Simulation summary

With r2SCAN+rVV10, we obtain for a-Ta2O5-BaO-Bi2O3 (34.7 mol% BaO and 9.1 mol% Bi2O3, balance Ta2O5) (remark: a learned potential made the glass) a ρ of 7.438 g/cm³, a Young's modulus E of 68.0 GPa, a mean cation coordination number of 6.30, an avg. bond length of 2.250 Å and an energy of formation ΔEf of -2.99 eV per atom.
Calculations on a-Ge25Sb8Se50Te17 with r2SCAN with HSE06's shift (remark: a learned potential made the glass) yield a real part of the refractive index at 1550 nm of 2.901.
Calculations on a-In0.68Ga0.21Zn0.11O1.445 with r²SCAN (remark: a learned potential made the glass) yield a static relative permittivity of 15.2.
With r2SCAN with HSE06's shift, we obtain for a-Hf0.63Mg0.22Si0.15OxNy (N/(N+O) = 0.21) (remark: a learned potential made the glass) a computed Tauc-plot optical bandgap of 4.22 eV and a real part of the refractive index at 633 nm of 2.075.